Computed values

crystal & space group & system & method & result \\
\hline
SnS & Cmcm & holes & HSE06 + spin-orbit coupling & Seebeck coefficient α for a doping density of 1e+18/cm³ at room temperature 600 uV/K; Seebeck coefficient α for a doping density of 1e+19/cm³ at room temperature 402 uV/K; Seebeck coefficient α for a doping density of 1e+20/cm³ at room temperature 205 uV/K; Seebeck coefficient α for a doping density of 1e+21/cm³ at room temperature 47 uV/K \\
Ag5SbS4 & Cmc21 & holes & HSE06 + spin-orbit coupling & Seebeck coefficient α for a doping density of 1e+18/cm³ at room temperature 563 uV/K; Seebeck coefficient α for a doping density of 1e+19/cm³ at room temperature 369 uV/K; Seebeck coefficient α for a doping density of 1e+20/cm³ at room temperature 199 uV/K; Seebeck coefficient α for a doping density of 1e+21/cm³ at room temperature 59 uV/K \\
VBO4 & I-4 & electrons & HSE06 + spin-orbit coupling & Seebeck coefficient α for a doping density of 1e+18/cm³ at room temperature -735 uV/K; Seebeck coefficient α for a doping density of 1e+19/cm³ at room temperature -538 uV/K; Seebeck coefficient α for a doping density of 1e+20/cm³ at room temperature -348 uV/K; Seebeck coefficient α for a doping density of 1e+21/cm³ at room temperature -192 uV/K \\
KNaS2O7 & P-1 & electrons & HSE06 + spin-orbit coupling & Seebeck coefficient α for a doping density of 1e+18/cm³ at room temperature -418 uV/K; Seebeck coefficient α for a doping density of 1e+19/cm³ at room temperature -226 uV/K; Seebeck coefficient α for a doping density of 1e+20/cm³ at room temperature -76 uV/K \\